At the r2SCAN meta-GGA level, a pair made of an As monovacancy and a Te-on-As substitution in CuAu-I ordered In0.5Ga0.5As (ordered model with indium and gallium on alternate (001) planes (actual alloy mostly disordered), defect charge +2) shows a Bader charge of In (one atom 1.3 Å from the defect's centre) of 0.46 e, a Bader charge of In (one atom 2.8 Å from the defect's centre) of 0.54 e, a Bader charge of As (one atom 3.4 Å from the defect's centre) of -0.65 e, a Bader charge of In (one atom 3.5 Å from the defect's centre) of 0.70 e, a Bader charge of Ga (one atom 3.5 Å from the defect's centre) of 0.66 e and a Bader charge of As (one atom 3.6 Å from the defect's centre) of -0.69 e.
At the r2SCAN meta-GGA level, In_i in amorphous La2O3 (charge state 0, averaged over the lowest-energy site in each cell) (remark: a learned potential made the glass; charge or spin leaves the guest in some cells) shows a Bader charge of In of 0.32 e and a net spin moment of 1 μB.